Simulation summary

gas-phase dipolar dissociation e⁻ + MoCl(CO) → MoCl⁻ + CO⁺ + e⁻ / ωB97M-V//ωB97X-D3(BJ) (remark: not checked against measurements; a ground state's spin is unsure) / thermochemical threshold energy at 0 K: 14.43 eV
bare Ru(0001) versus 4H-SiC(0001), with one OH on each top Si atom, initial uptake of tricarbonyl(trimethylenemethane)ruthenium with no inhibitor, p_precursor = 10 Pa / transition-state theory on optB88-vdW//r2SCAN+rVV10 (no better than guessing on published processes) (remark: r2SCAN+rVV10 missed its lab check on sticking probabilities; first steps on ideal surfaces, not a film's selectivity; this approach missed its lab check on selectivity; uptake on Ru(0001) may be too high; uptake on hydroxylated SiC may be too high) / log10 of the uptake rate on Ru(0001) over that on hydroxylated SiC (150 °C): 18.7 / log10 of the uptake rate on Ru(0001) over that on hydroxylated SiC (250 °C): 15.8 / log10 of the uptake rate on Ru(0001) over that on hydroxylated SiC (350 °C): 13.9
thermal ALD of Rh on Rh(111) from [RhCl(CO)2]2, then HCHO, doses: 10 Pa for 2 s then 100 Pa for 10 s, with 5 s purges / a mean-field microkinetic model on RPBE//rev-vdW-DF2 (worse than guessing on published processes) (remark: this model missed its lab check; the model has no sink for the precursor's carbon, so any that stays limits growth; no sign that the precursor is stable) / highest temperature of the ALD window (scanned from 50 to 400 °C): 150 °C
SiH2OC(CH3)(CHC(CH3)(O)) adsorbed at the PtSi(011) facet terminated by silicon atoms (cell edges ordered b < a < c) / rev-vdW-DF2 (remark: some starts fell apart, so it may be short-lived) / longest Si-H bond length within the adsorbate: 1.50 Å
PdBi [P6_3/mmc, No. 194], crystal structure from r2SCAN / r2SCAN + spin-orbit coupling + Boltzmann transport with a constant mean free path (remark: the same calculation in r2SCAN missed its lab check) / apparent carrier density from the size of the mean Hall coefficient at 295 K: 2.86 ×10²² cm⁻³ / Hall mobility at 295 K per nm of mean free path: 1.76 cm²/(V s)
bilayer-stepped 4H-SiC(000-1), otherwise H-saturated, reaction BH3(g) → BH2* + H* (dissociative adsorption) at two neighbouring atoms of a step's edge (bare Si and bare Si), 2.62 nm² simulation cell / RPBE//r2SCAN+rVV10 (remark: not checked against measurements; a structure isn't fully relaxed; its electronic state is in doubt) / reaction energy (from the separated reactants to the product): -2.12 eV
freestanding (101)-oriented tetragonal HfO2 (P42/nmc) thin film with a thickness of 6 cation layers, planes indexed in a 3.6 Å × 3.6 Å × 5.2 Å cell, no surface passivation, 2 substitutional Sc (Hf site, 2nd cation layer) and 1 vacant O site per 45 Å² cell / r2SCAN+rVV10 (remark: not checked against measurements; the doped film is only metastable; the k-mesh can miss a band edge) / ionisation energy (face near the dopants): 6.23 eV / ionisation energy (far face): 7.16 eV / electron affinity (face near the dopants): 1.79 eV / electron affinity (far face): 2.71 eV / calculated band gap (counting any surface states): 4.44 eV
InP (F-43m) with a substitutional selenium concentration of 1.2×10²¹ cm⁻³ (6.25% of the phosphorus sublattice), ordered doping with neutral centers, lattice parameters constrained to undoped r2SCAN+rVV10 values, excluding spin-orbit coupling / LAK on r2SCAN geometries (remark: not checked against measurements) / shift of the valence band edge on doping (aligned at the host's cores): -0.109 eV / spectral weight kept by the valence band edge: 98 % / share of the valence band edge on Se: 3.0 % / shift of the conduction band edge on doping (aligned at the host's cores): -0.148 eV / spectral weight kept by the conduction band edge: 98 % / share of the conduction band edge on Se: 3.0 %
Cu2Sb [P4/nmm, No. 129], (101)-oriented single crystal, current in the (101) plane at 90° to [010], completely diffuse boundary scattering at the surfaces / r2SCAN + a Boltzmann size-effect model (remark: not checked against measurements; its bulk resistivity comes from a calculation that missed its lab check) / thin-film resistivity at 295 K (5 nm thick): 21.5 μΩ cm / thin-film resistivity at 295 K (10 nm thick): 16.3 μΩ cm / thin-film resistivity at 295 K (20 nm thick): 13.4 μΩ cm
indium gallium oxide (amorphous, 1 In per 1 Ga), In atom (bonded to 5 O; to 6 O without the defect; 2.29 Å from the defect) at an O vacancy (charge +2; the missing O was bonded to 1 In and 2 Ga; nearest metals Ga at 1.8 Å, In at 2.3 Å, Ga at 2.7 Å, Ga at 2.8 Å and In at 3.2 Å) / HSE06 on r2SCAN geometries (remark: such values missed their lab check, which had only other elements; a learned potential made the glass; includes a lasting rearrangement of the glass) / quadrupole coupling C_Q of ¹¹⁵In: 387 MHz
gas-phase dissociative ionization e⁻ + GeHMe2 → GeHMe + CH3⁺ + 2 e⁻ / PBE0-D3(BJ)//ωB97X-D3(BJ) (remark: not checked against measurements) / thermochemical threshold energy at 0 K: 12.18 eV
a-InGaZnO4 obtained at a quenching rate of 3 K ps⁻¹, O atom (neighbours Ga at 1.85 Å (which has 3 O), Ga at 1.89 Å (5 O), Zn at 1.94 Å (5 O); 3.2 Å from the defect) at an O vacancy holding one H (charge 0; as H on metal; the missing O was bonded to 1 In, 1 Ga and 2 Zn; nearest metals Ga at 1.8 Å, Zn at 2.1 Å, In at 2.4 Å, Zn at 2.5 Å and Ga at 3.5 Å) / r2SCAN (remark: not checked against measurements; a learned potential made the glass; it may ionize in a larger cell; this form is never the stable one in HSE06) / isotropic ¹⁷O hyperfine coupling: -54.6 MHz / principal ¹⁷O hyperfine value (smallest in size): -42.7 MHz / principal ¹⁷O hyperfine value (middle in size): -43.0 MHz / principal ¹⁷O hyperfine value (largest in size): -78.0 MHz